{"compound": "Ag1 I4 In1", "space_group": "I-4", "system": "at 3 GPa", "method": "DFT (PBEsol)", "lowest optical-branch frequency at the BZ center (negative for an imaginary mode) [1/cm]": 37.53}
{"compound": "half-Heusler MgAuSn", "space_group": "F-43m", "method": "r2SCAN meta-GGA", "mass per unit volume [g/cc]": 8.449, "average nearest-neighbor distance [angstrom]": 2.789, "lattice parameter a [angstrom]": 6.441, "Au-site bond length averaged over the 8 nearest neighbours [angstrom]": 2.789, "measured": "a = 6.41 Å (filled zinc blende type)"}
{"compound": "Sb4Te4I3Cl", "space_group": "Cm", "method": "GW (G0W0@r2SCAN)", "theoretical direct band gap [eV]": 1.177}
{"compound": "C5 Mo2 Si3", "space_group": "R3m", "method": "r2SCAN meta-GGA", "lowest optical-branch frequency at the BZ center (negative for an imaginary mode) [1/cm]": 77.11}
{"compound": "Hf2 S1 Se1 Sn1 Te4", "space_group": "P1", "method": "rev-vdW-DF2", "mean density of states in a window of roughly ±0.4 eV centred on E_F [states/eV per atom]": 0.464}
{"compound": "Al2 O6 Sn1 Zn1", "space_group": "R3", "method": "MACE-MPA-0 (machine-learned potential)", "volume [Å³/atom]": 10.1}
{"compound": "chalcopyrite CuGaTe2", "space_group": "I-42d", "system": "+0.75% uniaxial strain along [001]", "method": "DFT (PBEsol)", "remark": "without LO-TO splitting", "maximum zone-center phonon frequency (no LO-TO splitting) [1/cm]": 205}
{"compound": "CaSnTe2", "space_group": "P4/mmm", "method": "DFT (PBEsol)", "lowest optical-branch frequency at the BZ center (negative for an imaginary mode) [1/cm]": 27.99}